Computed values

a free-standing (010) film of 6 cation layers cut from antipolar orthorhombic (Pbca) HfO2, indexed on a 10.0 × 5.2 × 5.0 Å cell, at -1.5% biaxial strain, bare | r²SCAN+rVV10 (remark: not checked against measurements) | mean bond length of O bound to 2 cations (at the surface): 1.98 Å | mean Bader charge of O bound to 2 cations (at the surface): -1.24 e | mean bond length of O bound to 3 cations (at the surface): 2.13 Å | mean Bader charge of O bound to 3 cations (at the surface): -1.33 e
slab model of the monoclinic ZrO<sub>2</sub> (010) surface (P21/c, free-standing, 6 cation layers), in-plane lattice relaxed, with areas as cut, bare | r²SCAN+rVV10 (remark: not checked against measurements) | mean bond length of O bound to 2 cations (at the surface): 1.98 Å | mean Bader charge of O bound to 2 cations (at the surface): -1.24 e | mean bond length of O bound to 4 cations (at the surface): 2.23 Å | mean Bader charge of O bound to 4 cations (at the surface): -1.38 e
slab model of the orthorhombic Pca21 Hf<sub>0.5</sub>Zr<sub>0.5</sub>O<sub>2</sub> (101) surface (free-standing, 8 cation layers), polar axis c, Hf and Zr in alternate planes, at -1.5% biaxial strain, with 1 × (OH⁻ added on the positive face and H⁺ added on the negative face) per 36 Å² cell | r²SCAN+rVV10 (remark: not checked against measurements) | mean bond length of O bound to 2 cations (at the polarization's negative face): 1.97 Å | mean Bader charge of O bound to 2 cations (at the polarization's negative face): -1.24 e | mean bond length of O bound to 3 cations (at the polarization's negative face): 2.13 Å | mean Bader charge of O bound to 3 cations (at the polarization's negative face): -1.32 e | mean bond length of OH bound to 2 cations (at the polarization's negative face): 2.22 Å | mean Bader charge of OH bound to 2 cations (at the polarization's negative face): -0.71 e
6-cation-layer rutile (P42/mnm) TiO<sub>2</sub>(101) slab in vacuum, at -2% biaxial strain, bare | r²SCAN+rVV10 (remark: not checked against measurements) | mean bond length of O bound to 2 cations (at the surface): 1.83 Å | mean Bader charge of O bound to 2 cations (at the surface): -1.10 e | mean bond length of O bound to 3 cations (at the surface): 1.99 Å | mean Bader charge of O bound to 3 cations (at the surface): -1.22 e